First-principles data

Calculations on oxygen interstitial near the heterointerface of an amorphous La₂O₃ film on amorphous SiO₂ (2.7 Å into the amorphous La2O3 from interface 1, bonded to 2 La + 1 O at charge 0, bonded to 3 La + 1 Si at charge -2, Fermi level at the VBM of amorphous La2O3, against O2 molecules) with HSE06 hybrid DFT (remark: one site in one model; includes a wider rearrangement of the stack; the defect moves or rebonds away from this site; not converged with the cell's size; not checked against measurements) yield a formation energy of the defect with charge q = -2 of 3.14 eV.
With r2SCAN+rVV10//rev-vdW-DF2, we obtain for Ir(100) with adsorbed CF₃C(O)CC(CF₃)O (remark: the same calculation in rev-vdW-DF2 missed its lab check) a ΔEf [H₂O(g)/CH₄(g)/HF(g)/H₂(g) reference] of 8.51 eV.
With r2SCAN+rVV10//rev-vdW-DF2, we obtain for NH₂NH adsorbed on a (110) molybdenum surface already carrying 2.3 acetylacetonate groups per square nanometer (1.75 nm² cell, acac: acetylacetonate) (remark: the same calculation in rev-vdW-DF2 missed its lab check on clean surfaces; the layer has a lower arrangement that the search missed) an energy of formation from NH₃(g) and H₂(g) of 0.03 eV.
With r2SCAN meta-GGA, we obtain for interstitial chlorine in amorphous gallium zinc oxide (Ga:Zn = 2:1) (at a site where it rests at charge -1 as a chloride ion, with Cl bonded to Zn at 2.25 Å, Ga at 2.55 Å, Fermi level at the conduction band minimum, against ½Cl2) (remark: a learned potential made the glass; not checked against measurements; one site in one model; includes a lasting rearrangement of the glass) a formation energy at charge -1 of -1.37 eV.
With HSE06 hybrid DFT, we obtain for interstitial O in amorphous Ga-Zn oxide (Ga:Zn = 1:2) (at a site where it rests at charge 0 as a peroxide ion, with O bonded to Zn at 1.97 Å, Ga at 2.21 Å, Zn at 2.24 Å, and O bonded to Zn at 1.93 Å, Zn at 2.00 Å, Fermi level at the conduction band minimum, against ½O2) (remark: a learned potential made the glass; not checked against measurements, and a related check on crystals missed; one site in one model; includes a lasting rearrangement of the glass) a formation energy at charge -2 of -2.08 eV.
Calculations on interstitial O near the interface of SiO2 on Si0.5Ge0.5(001) strained to Si (0.9 Å into the Si0.5Ge0.5 from interface 2, bonded to 2 Si at charge 0, bonded to 2 Si at charge -2, Fermi level at the VBM of Si0.5Ge0.5, against O2 molecules) with HISS (remark: one site in one model; its depth differs with its charge; not checked against measurements) yield a formation energy of the defect with charge q = -2 of 1.33 eV.
Calculations on Al(Me-amd)(CH₃) on the Al-terminated Ni₂Al₃(10-11) slab (Me-amd: N,N'-dimethylacetamidinate) with optB88-vdW//rev-vdW-DF2 (remark: the same calculation in rev-vdW-DF2 missed its lab check) yield a ΔEf [Al(s), CH₄(g), NH₃(g), H₂(g) reference] of 1.41 eV.
Calculations on Ni(CH3CH(CH3)NCHCHNC(CH3)CH3)(iPr-dad) adsorbed on Ni/Si-terminated NiSi(010) (axes b < a < c) (iPr-dad: 1,4-diisopropyl-1,4-diazabutadiene) with RPBE//rev-vdW-DF2 (remark: the same calculation in rev-vdW-DF2 missed its lab check; some starts fell apart, so it may be short-lived; may include a sideways shift of the top layer, which this method favours) yield a ΔEf [Ni(s), CH₄(g), NH₃(g), H₂(g) reference] of 19.67 eV.
With HSE06 hybrid DFT, we obtain for interstitial fluorine in amorphous indium zinc oxide (In:Zn = 2:1) (at a site where it rests at charge -1 as a fluoride ion, with F bonded to Zn at 1.91 Å, Zn at 2.22 Å, In at 2.37 Å, Fermi level at the conduction band minimum, against ½F2) (remark: a learned potential made the glass; not checked against measurements; one site in one model; includes a lasting rearrangement of the glass) a formation energy at charge -1 of -2.95 eV.
Calculations on oxygen interstitial near the heterointerface of an amorphous HfO₂ film on amorphous In₂O₃ (6.9 Å into the amorphous In2O3 from interface 1, bonded to 2 O at charge +2, bonded to 4 In at charge -2, Fermi level at the VBM of amorphous In2O3, against O2 molecules) with r2SCAN meta-GGA (remark: one site in one model; not checked against measurements) yield a formation energy of the defect with charge q = 0 of 0.68 eV.
With RPBE//rev-vdW-DF2, we obtain for HCO adsorbed on Si-terminated ZrSi2(021) (axes c < a < b) (remark: the same calculation in rev-vdW-DF2 missed its lab check) a formation energy relative to CH₄(g), H₂O(g) and H₂(g) of 1.78 eV.
Calculations on Al(C₂H₅)₂ adsorbed on η2-CuAl(001) terminated by Al and Cu (axes b < c < a) with rev-vdW-DF2 (remark: this method missed its lab check) yield a formation energy (reference species: Al(s), CH₄(g), H₂(g)) of 1.87 eV.
Calculations on interstitial oxygen in low-density amorphous InGaZnO₄ (5.53 g/cm³) (at a site where it rests at charge 0 as a peroxide ion, with O bonded to Zn at 2.00 Å, Ga at 2.05 Å, In at 2.38 Å, and O bonded to Zn at 1.97 Å, Zn at 2.11 Å, Fermi level at the conduction band minimum, against ½O2) with DD-PBE0 (remark: a learned potential made the glass; not checked against measurements, and a related check on crystals missed; a single hole may be bound too weakly; one site in one model; includes a lasting rearrangement of the glass) yield a formation energy at charge -1 of -0.50 eV.
With HISS, we obtain for the molecular N₂ interstitial defect in amorphous GaZnO (Ga/Zn = 5/1) (at a site beside a void where it rests at charge 0 as an N2 molecule, with N bonded to no metal, and N bonded to no metal, Fermi level at the conduction band minimum, against N2 gas) (remark: a learned potential made the glass; not checked against measurements; without dispersion; one site in one model) a formation energy at charge 0 of 1.49 eV.
With optB88-vdW//rev-vdW-DF2, we obtain for AlH₃Cl on the Al-terminated (100) surface of NiAl (remark: the same calculation in rev-vdW-DF2 missed its lab check) a formation energy (reference species: Al(s), HCl(g), H₂(g)) of -3.59 eV.
With r2SCAN meta-GGA, we obtain for Ga-vacancy defect near the interface of a pseudomorphically strained Al₀.₂₅Ga₀.₇₅N epilayer on GaN(0001) (1.6 Å into the GaN from interface 2, the N face, (000-1), of GaN against Al0.25Ga0.75N, at a site bonded to 4 N, Fermi level at the VBM of GaN, against α-Ga) (remark: one site in one model; the defect moves or rebonds away from this site; not checked against measurements) a formation energy of the defect with charge q = +4 of 7.53 eV, a formation energy of the defect with charge q = +3 of 7.08 eV and a formation energy of the defect with charge q = +2 of 7.51 eV.
With r2SCAN+rVV10//rev-vdW-DF2, we obtain for Pt(CH3)3Cp adsorbed on Si-terminated PtSi(011) (axes b < a < c) precovered with 17.7 Pt per nm² (1.58 nm² cell) (remark: the same calculation in rev-vdW-DF2 missed its lab check on clean surfaces) a formation energy (against Pt(CH3)3Cp(g)) of -2.18 eV.
With RPBE//rev-vdW-DF2, we obtain for CH₃CH₂O on the (0001) surface of ruthenium precovered with 5.9 CH₃ species per nm² (1.02 nm² cell) (remark: the same calculation in rev-vdW-DF2 missed its lab check on clean surfaces) a formation energy relative to CH₄(g), H₂O(g) and H₂(g) of 2.14 eV and an adsorption energy penalty vs. the clean surface (positive = weaker binding) of 0.30 eV.
Calculations on SiCl on the Ni-terminated (100) surface of δ-Ni₂Si (axes b < a < c) bearing 15.3 Si atoms per nm² (1.05 nm² cell) with RPBE//rev-vdW-DF2 (remark: the same calculation in rev-vdW-DF2 missed its lab check on clean surfaces; the surface itself rearranges) yield a formation energy relative to SiH₄(g), HCl(g) and H₂(g) of -0.50 eV and an adsorption energy penalty vs. the clean surface (positive = weaker binding) of 0.93 eV.
With r2SCAN+rVV10//rev-vdW-DF2, we obtain for adsorbed H on Rh-precovered (20.2 nm⁻²) Si-terminated RhSi(011) of MnP type (cell axes ordered b < a < c) (1.58 nm² cell) (remark: the same calculation in rev-vdW-DF2 missed its lab check on clean surfaces) an E_f [reference species: H₂(g)] of -0.67 eV and an adsorption energy penalty vs. the clean surface (positive = weaker binding) of -0.29 eV.
Calculations on tantalum adatom on Si-terminated TaSi₂(10-12) bearing 15.7 preadsorbed Si atoms per square nanometre (1.53 nm² cell) with optB88-vdW//rev-vdW-DF2 (remark: the same calculation in rev-vdW-DF2 missed its lab check on clean surfaces; the surface itself rearranges; the layer rearranges into a lower form than its reference; an adsorbed state may be short-lived; the layer is metastable) yield a ΔEf (reference: Ta(s)) of -0.08 eV and an adsorption energy penalty vs. the clean surface (positive = weaker binding) of -1.03 eV.
Calculations on atomic O adsorbed on Si-terminated Mo3Si(110) precovered with 17.7 O per nm² (1.35 nm² cell) with r2SCAN+rVV10//rev-vdW-DF2 (remark: the same calculation in rev-vdW-DF2 missed its lab check on clean surfaces; the surface itself rearranges; the layer rearranges into a lower form than its reference; the layer has a lower arrangement that the search missed; may include a further rebuilding of the surface) yield an energy of formation from H₂O(g) and H₂(g) of -0.83 eV and an adsorption energy penalty vs. the clean surface (positive = weaker binding) of -0.23 eV.
Calculations on O vacancy near the amorphous La₂O₃/amorphous HfO₂ interface (5.8 Å into the amorphous La2O3 from interface 2, at a site bonded to 4 La, Fermi level at the VBM of amorphous La2O3, against O2 molecules) with HISS (remark: one site in one model; not converged with the cell's size; not checked against measurements) yield a formation energy of the defect with charge q = +1 of 2.17 eV.
Calculations on AlH2(N(CH3)3) adsorbed on Al-terminated D023-ZrAl3(110) with r2SCAN+rVV10//rev-vdW-DF2 (remark: the same calculation in rev-vdW-DF2 missed its lab check) yield a ΔEf [Al(s), CH₄(g), NH₃(g), H₂(g) reference] of 1.20 eV.
With r2SCAN+rVV10//rev-vdW-DF2, we obtain for SiH3SiH2SiH2 adsorbed on Si-terminated CoSi2(111) precovered with 1.8 PF3 per nm² (1.12 nm² cell) (remark: the same calculation in rev-vdW-DF2 missed its lab check on clean surfaces) an energy of formation from SiH₄(g) and H₂(g) of -1.17 eV.
With RPBE//rev-vdW-DF2, we obtain for H/MoSi₂(112) (tetragonal, Si termination, Br precoverage 6.5 nm⁻²) (1.24 nm² cell) (remark: the same calculation in rev-vdW-DF2 missed its lab check on clean surfaces; the surface itself rearranges; the layer has a lower arrangement that the search missed) an E_f [reference species: H₂(g)] of -0.03 eV and an adsorption energy penalty vs. the clean surface (positive = weaker binding) of 0.44 eV.
Calculations on Cl_O in amorphous In-Ga oxide (In:Ga = 2:1) (at an O site originally bonded to Ga at 1.87 Å, Ga at 1.89 Å, In at 2.41 Å, In at 2.47 Å, Fermi level at the conduction band minimum, against ½Cl2 and ½O2) with HSE06 hybrid DFT (remark: a learned potential made the glass; not checked against measurements; one site in one model; includes a lasting rearrangement of the glass) yield a formation energy at charge +1 of 1.91 eV.
Calculations on Pt(111) with adsorbed CHCNH with rev-vdW-DF2 (remark: this method missed its lab check) yield a formation energy relative to CH₄(g), NH₃(g) and H₂(g) of 2.78 eV.
With r2SCAN meta-GGA, we obtain for interstitial molecular N₂ in amorphous In-Ga-Zn-O with In:Ga:Zn of 5:1:6 (at a site beside a void where it rests at charge 0 as an N2 molecule, with N bonded to Zn at 2.49 Å, and N bonded to no metal, Fermi level at the conduction band minimum, against N2 gas) (remark: a learned potential made the glass; not checked against measurements; without dispersion; one site in one model) a formation energy at charge 0 of 0.49 eV.
Calculations on C2(ads) on (Al,Rh)-terminated RhAl(110) with preadsorbed Al (15.8 nm⁻²) (1.01 nm² cell) with RPBE//rev-vdW-DF2 (remark: the same calculation in rev-vdW-DF2 missed its lab check on clean surfaces; the surface itself rearranges) yield an energy of formation from CH₄(g) and H₂(g) of 4.74 eV and an adsorption energy penalty vs. the clean surface (positive = weaker binding) of 0.38 eV.
Calculations on Al(N(CH3)2)I adsorbed on Al/Cu-terminated θ-CuAl2(101) with r2SCAN+rVV10//rev-vdW-DF2 (remark: the same calculation in rev-vdW-DF2 missed its lab check) yield a formation energy relative to Al(s), CH₄(g), NH₃(g), HI(g) and H₂(g) of -0.91 eV.
Calculations on a Si vacancy near the SiO₂ interface with fully relaxed (001)-oriented Si₀.₇₅Ge₀.₂₅ (3.8 Å into the Si0.75Ge0.25 from interface 1, at a site bonded to 1 Ge + 3 Si, Fermi level at the VBM of Si0.75Ge0.25, against Si) with r2SCAN meta-GGA (remark: one site in one model; includes a wider rearrangement of the stack; the carrier is trapped on other atoms nearby; its rebonding leaves an atom further out short of a bond; the defect moves or rebonds away from this site; not checked against measurements) yield a formation energy of the defect with charge q = -2 of 3.90 eV.